Calculated properties

formula & case & theory & remark & result \\
\hline
CHF$_3$ adsorbed on OH-terminated amorphous HfO$_2$ (6.7 OH nm⁻²) & associative (non-dissociative) adsorption at 0.84 nm⁻² & rev-vdW-DF2//r2SCAN+rVV10 & not checked against measurements; one small patch, and a learned potential made the glass & adsorption energy (negative if bound) -0.51 eV \\
HfBr4 adsorbed on dried amorphous SiO2, with strained, exposed Si and 1.4 free OH per nm² & coverage 0.69 per nm², intact & HSE06-D3//r2SCAN+rVV10 & the same calculation in r2SCAN+rVV10 missed its lab check; one small patch, and a learned potential made the glass; the surface is metastable, as it has a lower form; at best metastable, as a reacted form is lower in r2SCAN+rVV10 & adsorption energy (negative if bound) -1.42 eV \\
SiO surface species on an MoSi$_2$(112) slab (tetragonal, Si-terminated) & - & RPBE//rev-vdW-DF2 & the same calculation in rev-vdW-DF2 missed its lab check; the surface itself rearranges & adsorption energy (negative if bound) -1.97 eV; formation energy (against H2O(g), SiH4(g) and H2(g)) -0.62 eV \\
SiH3 adsorbed on hydroxylated monoclinic ZrO2(-111), with 4.5 bridging OH per nm² & coverage 0.75 per nm², intact & ωB97M-V//r2SCAN+rVV10 & not checked against measurements; a bond of the surface opens & adsorption energy (negative if bound) -1.46 eV \\
adsorbed HF on Ru(0001) & - & RPBE//rev-vdW-DF2 & the same calculation in rev-vdW-DF2 missed its lab check & adsorption energy (negative if bound) 0.04 eV \\
BI3 adsorbed on Mo(111) & - & r2SCAN+rVV10//rev-vdW-DF2 & the same calculation in rev-vdW-DF2 missed its lab check & adsorption energy (negative if bound) -2.90 eV; formation energy (against HI(g), BH3(g) and H2(g)) -4.58 eV \\
HNEt2 adsorbed on bare anatase TiO2(101) & associative (non-dissociative) adsorption at 0.86 nm⁻² & rev-vdW-DF2//r2SCAN+rVV10 & - & adsorption energy (negative if bound) -1.31 eV \\
acetic acid adsorbed on fluorinated α-Al2O3(0001), with 15.3 bridging F per nm² & associative (non-dissociative) adsorption at 0.73 nm⁻² & RPBE-D3//r2SCAN+rVV10 & not checked against measurements & adsorption energy (negative if bound) -0.26 eV \\
N2O adsorbed on Ge(100)-(2×1), with one Cl on each dimer atom & coverage 0.78 per nm², intact & r2SCAN+rVV10 & not checked against measurements & adsorption energy (negative if bound) -0.29 eV \\
CoCp(CO)2 adsorbed on hydroxylated rutile SnO2(110), with 4.7 terminal OH and 4.7 bridging OH per nm² & coverage 0.78 per nm², intact & rev-vdW-DF2//r2SCAN+rVV10 & not checked against measurements; the gap nearly closes, so it's sensitive to the cell and method; depends on the slab's thickness & adsorption energy (negative if bound) -0.53 eV \\
2,2,6,6-tetramethyl-3,5-heptanedione (enol) adsorbed on Si(100)-(2×1), with one H on each dimer atom & associative (non-dissociative) adsorption at 0.42 nm⁻² & RPBE-D3//r2SCAN+rVV10 & not checked against measurements; at best metastable, as a reacted form is lower in r2SCAN+rVV10 & adsorption energy (negative if bound) -0.47 eV \\
pyridine adsorbed on amorphous Si3N4 with 4.3 NH2 and 4.3 NH per nm² & associative (non-dissociative) adsorption at 0.86 nm⁻² & rev-vdW-DF2//r2SCAN+rVV10 & not checked against measurements; one small patch, and a learned potential made the glass; the surface is metastable, as it has a lower form & adsorption energy (negative if bound) -0.65 eV \\
SiMe3(NMe2) adsorbed on bare GaN(10-10) & coverage 1.01 per nm², intact & HSE06-D3//r2SCAN+rVV10 & not checked against measurements; at best metastable, as a reacted form is lower in r2SCAN+rVV10 & adsorption energy (negative if bound) -1.85 eV \\
SiH$_3$ on clean TiN(100) & associative (non-dissociative) adsorption at 0.86 nm⁻² & r2SCAN+rVV10 & this method missed its lab check; the program warned about an electronic state & adsorption energy (negative if bound) -2.15 eV \\
XeF$_2$ on clean amorphous InGaZnO$_4$ & associative (non-dissociative) adsorption at 0.86 nm⁻² & HSE06-D3//r2SCAN+rVV10 & not checked against measurements; one small patch, and a learned potential made the glass; at best metastable, as a reacted form is lower in r2SCAN+rVV10 & adsorption energy (negative if bound) -0.84 eV \\
CH3NH2 adsorbed on Si-terminated HfSi(210) (axes b < c < a) & - & r2SCAN+rVV10//rev-vdW-DF2 & the same calculation in rev-vdW-DF2 missed its lab check & adsorption energy (negative if bound) -1.61 eV; formation energy (against CH4(g), NH3(g) and H2(g)) -0.46 eV \\